Simulation summary

tetragonal SrTiO₃, point defect Ir_{Ti}, charge 0, spin 1/2, about C1 symmetry, nucleus: Ir with 6 O at 1.95 to 2.01 Å, part of the defect and with the most spin
functional: hybrid DFT (HSE06)
remark: transition-metal guests' couplings missed their lab check; much of the isotropic part may be the PAW potential's error; the PAW potential made test molecules' isotropic parts too large; some of the distortion may be the host's own; the orbital term is left out, and may be large; the isotropic part lacks core polarization; in a test radical the isotropic part was over 25% off the all-electron value
iridium-193 hyperfine tensor eigenvalue closest to zero: -59.2 MHz
intermediate-magnitude principal value of the ¹⁹³Ir hyperfine tensor: -59.4 MHz
principal value of A(¹⁹³Ir) with the largest magnitude: -125 MHz